{"compound": "barium cadmium diphosphate", "space_group": "#2", "method": "r2SCAN", "a-axis lattice constant [Å]": 5.668, "cell parameter along the b axis [Å]": 7.048, "unit-cell edge length c [Å]": 7.654}
{"compound": "Y3O4Cl", "space_group": "#63", "system": "N_{O} center (site 1 of 3), 1 out of 16", "method": "HSE06", "a-axis lattice constant [Å]": 4.026, "cell parameter along the b axis [Å]": 11.68, "unit-cell edge length c [Å]": 11.62, "average bond length at the dopant site (3 nearest neighbors) [Å]": 2.274, "relative change in volume per atom [%]": 1.042}